Simulation summary

* H-terminated Si(110), one H per uppermost Si atom, vs. non-crystalline SiO2 with 4.1 OH per nm², initial uptake of Mo(CO)6 with no inhibitor, precursor at 10 Pa: transition-state theory on ωB97M-V//r2SCAN+rVV10 (no better than guessing on published processes) (remark: r2SCAN+rVV10 missed its lab check on sticking probabilities; first steps on ideal surfaces, not a film's selectivity; one patch of a glass that a learned potential made; the slab has a lower form; this approach missed its lab check on selectivity) log10 of the uptake rate on H-terminated Si(110) over that on SiO2 at 150 °C -8.4, log10 of the uptake rate on H-terminated Si(110) over that on SiO2 at 250 °C -6.6, log10 of the uptake rate on H-terminated Si(110) over that on SiO2 at 350 °C -5.3